Simulation summary

We ran r²SCAN on r²SCAN+rVV10 geometries on an N atom (bonded to H, and to O and 2 Hf of the surface) of intact adsorbed NH on hydroxylated monoclinic HfO2 (-111) facet with 2.3 terminal OH and 2.3 μ-OH groups per nm² (coverage 0.76 per nm²) and found that its ground-state partial charge on N from Bader analysis is -0.78 e, its QTAIM charge of N in the presence of the core hole, including the hole's charge is -0.77 e and its core-hole-induced increase in the adsorbate's Bader electron count (overestimates CT) is 0.72.
When Sb-substituted GaAs (F-43m, 3.12% Sb occupancy on the As site, 6.9×10²⁰ cm⁻³) (periodic array of neutral dopants, at the undoped r2SCAN lattice, no spin-orbit coupling) is calculated with HSE06 on r²SCAN geometries (remark: not checked against measurements), the number of free carriers per dopant atom in the host bands is 0.00, the calculated E_C − E_V of the undoped host is 1.304 eV and the calculated bandgap from the top of the filled bands to the bottom of the empty bands in the doped cell, on the sampled k-mesh is 1.293 eV.
When Ca-doped, O-deficient tetragonal ZrO2 (P42/nmc) with Ca on 6.25% of cation sites and compensating vacancies on 3.12% of O sites (clamped to the polar phase's (111) plane at 0% biaxial strain, in its own lowest orientation, one quasi-random Zr30Ca2O62 cell) is calculated with r²SCAN+rVV10, the effective number of nearest neighbors of Ca is 7.2, the average bond length of Ca is 2.373 angstrom, the effective number of nearest neighbors of Zr is 6.7, the average bond length of Zr is 2.153 angstrom, the effective number of nearest neighbors of O is 3.4 and the average bond length of O is 2.160 angstrom.
When an O atom (bonded to 3 Al at 1.75 to 2.01 Å; 3.2 Å from the defect's centre; 3.0 Å into the amorphous Al2O3 from the interface) at an O vacancy with added S (charge +2; 5.6 Å into the amorphous Al2O3 from the interface) in a stack of bilayer of a-Al2O3 on top of a-InGaZnO4 is calculated with PBEsol ΔSCF on HSE06 geometries (remark: atoms' shifts narrowly missed their lab check; one small model of the interface; includes a wider rearrangement of the stack), the O 1s core-level shift relative to the same atom in the defect-free structure is 0.43 eV, the initial-state O 1s binding energy shift relative to the same atom in the defect-free structure is 0.58 eV and the O 1s ΔBE, final-state part (with defect minus without, same atom) is -0.15 eV.
We ran PBEsol on HSE06 geometries on the point defect Cu_Ga in cubic GaP (charge 0, spin 1, about C3v symmetry) (remark: sensitive to the k-mesh) and found that its total spin population on the Cu atoms is 0.30 electrons, its total spin population on the Ga atoms is 0.25 electrons and its total spin population on the P atoms is 1.45 electrons.
When the reaction Ge-S + NH3 → Ge-NH2 + H-S of one molecule with one Ge-S bond in amorphous GeS2 (at one 2.21 Å bond picked as typical, with the attacked Ge bonded to 4 S, and the leaving S to 2 Ge at an angle of 99° to the bond) is calculated with transition-state theory on r²SCAN+rVV10 (remark: not checked against measurements; a learned potential made the glass; no tunnelling or back reaction), the log10(A/s⁻¹) at 900 °C (ZPE term included in A) is 13.4.
When CdTe (F-43m) with Sb on 3.12% of the Te sites (4.5×10²⁰ cm⁻³) (periodic array of neutral dopants, at the undoped r2SCAN+rVV10 lattice, no spin-orbit coupling) is calculated with TASK on r²SCAN geometries (remark: the same calculation in HSE06 missed its lab check), the shift of the absorption edge to higher energy is 0.099 eV.
When the product-complex minimum on the gas-phase potential energy surface for the protolysis ScCl3 + HBr → ScBrCl2 + HCl (singlet) is calculated with PBE0-D3(BJ)//ωB97X-D3(BJ) (remark: not checked against measurements), the H(298 K) − ΣH(free reactants, 298 K) is -60.9 kJ/mol.
When the point defect Sc_Hf in HfZrO4 in No. 2 (an ordered alloy) is calculated with r²SCAN with HSE06 band edges (remark: less sure for a partly filled d or f shell; the host's gap may be too narrow; this method missed its lab check), the (+1/-1) level relative to the valence band maximum is 0.78 eV and the (+1/-1) level's depth below the conduction band minimum is 4.60 eV.
We ran PBEsol on r²SCAN geometries on substitutional V on the Ru site in amorphous Ru80P20 (mean over sites) (remark: not checked against measurements; a learned potential made the glass) and found that its energy of substitution with V and Ru chemical potentials taken from the bulk elements is -1.12 eV.
We ran r²SCAN on tantalum on the silicon sublattice at a threading edge dislocation with b = 1/3⟨11-20⟩ in SiC in No. 186 (4H polytype, Burgers vector 1/3⟨11-20⟩, line along [0001], glide plane (1-100), lowest core structure found, one defect per 10.1 Å of line) (remark: this method missed its lab check in Si; may not be converged with the cell's size; a better reconstructed core would probably bind less) and found that its dislocation binding energy with the Fermi level at the middle of the band gap, positive if attractive, defect charge +1 in the bulk and 0 at the dislocation core is 3.55 eV, its binding energy to the dislocation in charge state +1 (positive = attractive) is 3.10 eV and its binding energy to the dislocation in charge state 0 (positive = attractive) is 4.42 eV.
We ran RPBE//r²SCAN+rVV10 on the reaction H2O(g) → O(surface) + H2(g) on O/ZrN(100) with 14.3 O atoms nm⁻² adsorbed on the originally clean surface (0.84 nm² cell) (remark: not checked against measurements; a rebuilt layer, which a real surface needn't reach; the slab may be too thin) and found that its integral reaction energy at this coverage, averaged from zero coverage is -0.87 eV.
We ran PBEsol on the band of the bend of CH bonded to two C (mixed with the C-C stretch of CH bonded to two C; the highest in wavenumber of 8 such; one mode per cell) at the reacting site after the step O-H* + SiPh(OMe)3 → O-SiPh(OMe)2* + MeOH on (101) surface of α-cristobalite SiO2 with 4.9 Q³ silanols/nm² (1.6 nm² cell) (remark: such values missed their lab check in r2SCAN+rVV10; another conformer than in r2SCAN+rVV10; the product may have lower forms) and found that its harmonic frequency is 1415 cm^-1.
We ran r²SCAN molecular dynamics on the recoil ejection of MoF from the surface of clean Mo(100) surface after addition of 2.5 F/nm² (kick along the outward normal to the group MoF as a whole with ligands that it shared with its neighbours, which has 9 Mo-Mo and 1 F-Mo bonds to the surface and whose Mo lies 1.67 Å below the highest atom, 0.79 nm² cell at 0 K, one trajectory after a recoil of 7.908 eV) and found that its maximum restoring force on MoF is 3.95 eV/Å, its vertical displacement of MoF at maximum force is 0.63 angstrom, its angle between the MoF velocity and the surface normal at the moment of escape is 36 degrees, its surface-parallel component of the MoF translational energy at escape is 0.21 eV, its kinetic energy of MoF in its center-of-mass frame as it clears the surface is 0.20 eV and its kinetic energy of the substrate when the MoF group clears the surface is 0.37 eV.
We ran binary-encounter-Bethe (BEB) theory on G0W0 levels//ωB97X-D3(BJ) on gaseous PdI2 (name: palladium diiodide) (remark: not checked against measurements) and found that its total electron-impact ionization cross section Q_ion(10 eV) is 0.559 Å², its total electron-impact ionization cross section Q_ion(12 eV) is 2.23 Å², its total electron-impact ionization cross section Q_ion(15 eV) is 5.28 Å², its total electron-impact ionization cross section Q_ion(20 eV) is 9.15 Å², its total electron-impact ionization cross section Q_ion(30 eV) is 13.8 Å² and its total electron-impact ionization cross section Q_ion(50 eV) is 16.9 Å².
We ran r²SCAN+rVV10//rev-vdW-DF2 on the reaction Rh(Me-amd)(CO)2* → Rh(CO)2* + Me-amd* on Rh(111) precovered with 10.2 O per nm² (1.57 nm² cell, Me-amd: N,N'-dimethylacetamidinate) (remark: the same calculation in rev-vdW-DF2 missed its lab check on clean surfaces' barriers; DFT didn't follow the whole path; the slab's lower magnetic state isn't used) and found that its forward barrier E_a,fwd, referenced to the adsorbed reactant is 1.07 eV and its E_TS − E(gas-phase reactant) is -1.54 eV.
When a slab of Pca2_1 HfO2(001) in contact on both sides with the Si face of short-circuited MoSi2(001) electrodes (8 cation planes thick, tetragonal MoSi2 strained to fit the film, abrupt single-domain model, polarization counted from cubic fluorite, polarized from bottom to top, with one O moved from the film's outermost layer into the electrode at the bottom interface, one per 52 Å², neutral cell) is calculated with RPBE on r²SCAN+rVV10 geometries (remark: the same calculation in r2SCAN+rVV10 missed its lab check), the energy to remove that O from the film and insert it into the electrode is 3.63 eV.
We ran ωB97M-V/SMD//B3LYP-D4 on the wet-etch reaction in which liquid water breaks the Ge-Ge bond of germanium modeled as a Ge(OH)F2-GeH3 cluster (3 further explicit waters, in pure water, associative path) (remark: this method missed its lab check; in ωB97M-V/SMD it lies below a neighboring minimum, so is no barrier from that side) and found that its G(TS3, H transfer) − G(isolated reactants) at 25 °C is 175.2 kJ/mol.
When the reaction Ir(EtCp)(chd)* → Ir(chd)* + (EtCp)* on Ir(111) precovered with 5.6 CO per nm² (1.61 nm² cell, chd: 1,3-cyclohexadiene) is calculated with r²SCAN+rVV10//rev-vdW-DF2 (remark: the same calculation in rev-vdW-DF2 missed its lab check on clean surfaces' barriers; any barrier to entering the layer is left out; DFT didn't follow the whole path; the saddle is mainly another motion than the bond's breaking), the E_TS − E(gas-phase reactant) is -1.22 eV.
We ran RPBE on rescaled r²SCAN geometries on P trapped at a vacancy of Ti in TiN in Fm-3m (P next to 3 N) (remark: not checked against measurements; the small cell strains the interstitial, raising its energy) and found that its vacancy trapping energy of interstitial phosphorus neglecting zero-point energy (positive when trapping is favorable) is 4.88 eV and its E_b(P–vacancy) for interstitial P (positive = bound, incl. r²SCAN ZPE) is 4.90 eV.
When α-PbO2-structured TiO2 with 1 Ti replaced by Ga and 1 O replaced by Cl in a cell of 16 formula units (lowest arrangement found, stress-free, space group P1) is calculated with HSE06 on r²SCAN+rVV10 geometries (remark: not checked against measurements; the α-PbO2-type cell's phonons weren't tested), the calculated bandgap energy is 4.13 eV.
When one extra Cu atom in ZrB2 in No. 191 (having taken the site of one B, which it pushed off) is calculated with r²SCAN, the local magnetic moment on Cu is 0 μ_B, the defect relaxation volume is 21.2 Å^3 and the minimum Cu-B distance is 2.00 angstrom.
We ran r²SCAN with half a core hole on an O atom (neighbours Ga at 1.84 Å (which has 4 O), Ga at 1.86 Å (4 O), Ga at 1.94 Å (3 O); 3.18 Å from the defect) at an O vacancy (charge 0; the missing O was bonded to 2 Ga and 1 Zn; nearest metals Zn at 1.6 Å, Ga at 1.6 Å, Ga at 2.7 Å, Zn at 3.7 Å and Ga at 3.7 Å) in amorphous GaZnO_x (Ga/Zn = 1/1) (1 eV broadening, energy scale calibrated to ZnO's measured peak) (remark: not checked against measurements; a learned potential made the glass) and found that its O K-edge XAS peak cross-section (1st of 2 peaks) is 1.24 Mb and its O K-edge XAS intensity at the top of peak 2 of 2 (as a cross section) is 0.51 Mb.
When C on Si's site near the interface of SiO2 on Si0.75Ge0.25(001) strained to Si (3.5 Å into the Si0.75Ge0.25 from interface 1) is calculated with HISS (remark: one site in one model; shallow levels aren't counted), the equilibrium defect charge state across the full band gap of Si0.75Ge0.25 is 0.00 e.
We ran r²SCAN on an O atom (bonded to 3 In; 3.40 Å from the defect) at an O vacancy (charge +2; the missing O was bonded to 3 In and 1 Ga; nearest metals In at 2.3 Å, Ga at 2.4 Å, In at 2.6 Å, In at 2.8 Å and In at 3.8 Å) in amorphous InGaO_x (In/Ga = 1/1) (remark: such values missed their lab check; a learned potential made the glass) and found that its C_Q (e²qQ/h) of ¹⁷O is 3.85 MHz and its electric field gradient asymmetry parameter is 0.50.
When the reaction In(CH3CN)* + CH3CN(g) → In(CH3CN)2* at a top In atom (originally bonded to 6 F) on InF3(01-12) slab (1.17 nm² cell) is calculated with HSE06-D3(BJ)//r²SCAN+rVV10 (remark: not checked against measurements; a state may be metastable), the ligand-uptake reaction energy is 0.01 eV.
We ran LAK + Landauer transport on Mg in the Σ19 (331)[1-10] symmetrical tilt grain boundary of fcc Al (substituting for Al, 5.75 solute atoms per nm²) (remark: the same calculation in r2SCAN missed its lab check on pure metals' clean boundaries; may not be converged) and found that its Δγ_GB (specific resistance change from the clean GB) is 0.122 fΩ m², its specific resistance is 0.504 fΩ m², its mean electron reflection probability is 40.4 % and its areal Landauer conductance is 0.8005 ×10¹⁵ S/m².
When an O atom (bonded to 4 Zn; 3.50 Å from the defect) at interstitial H (charge +1; as a hydroxyl; nearest metals Ga at 2.4 Å, Ga at 2.5 Å, Zn at 2.8 Å, In at 3.4 Å and Zn at 3.5 Å) in amorphous multicomponent oxide with In, Ga and Zn cations in a mole ratio of 1:3:6 is calculated with LAK on r²SCAN geometries (remark: such values missed their lab check; a learned potential made the glass), the C_Q (e²qQ/h) of ¹⁷O is 1.21 MHz.
We ran HSE06 on r²SCAN geometries on a Ga atom (bonded to 4 O; 3.92 Å from the defect) at interstitial H (charge -1; as a hydroxyl; nearest metals In at 2.6 Å, In at 2.7 Å, In at 2.7 Å, In at 2.8 Å and In at 2.9 Å) in amorphous multicomponent oxide with In, Ga and Zn cations in a mole ratio of 2:3:1 (remark: such values missed their lab check; a learned potential made the glass; it may ionize in a larger cell; metals trap two of the electrons, and in HSE06 such forms are almost never as stable as charge +1; includes a lasting rearrangement of the glass) and found that its ⁷¹Ga quadrupolar coupling constant C_Q is -13.0 MHz.
We ran HSE06 on the Ge_Y–V_O center in cubic Y2O3 (charge 0, spin 1/2, on the Y site with 6 O at a mean 2.28 Å, about C1 symmetry, nucleus: O with 1 Ge at 1.92 Å and 3 Y at 2.31 to 2.44 Å, 1.92 Å from the atom with the most spin) (remark: this charge is never the stable one) and found that its principal component of A(¹⁷O) with the smallest absolute value is -5.58 MHz, its ¹⁷O A-tensor eigenvalue of intermediate magnitude is -8.94 MHz, its oxygen-17 hyperfine interaction tensor eigenvalue farthest from zero is -30.2 MHz and its core-polarisation term of the isotropic ¹⁷O HFCC is 4.48 MHz.
We ran HSE06-D3(BJ)//r²SCAN+rVV10 on a neutral S atom on Ge's site in chlorine-terminated Ge(001)-2×1 surface (1.28 nm² cell) (remark: r2SCAN+rVV10 missed its lab check; includes a rearrangement of the surface; other bonds change too) and found that its segregation energy from the ninth to the top atomic layer, negative if favourable is -1.37 eV.
When the reaction O-H* + Nb(OEt)5 → O-Nb(OEt)4* + EtOH (first ligand exchange) on (0001) surface of α-Al2O3, hydroxylated with 15.3 bridging OH per nm² (1.37 nm² cell) is calculated with RPBE//r²SCAN+rVV10 (remark: r2SCAN+rVV10 missed its lab check on barriers; the path ends above the lowest product, and the step's own rise may be far lower), the overall ΔE‡ including the desorption step (greatest rise from any state to any that follows it) is 1.17 eV.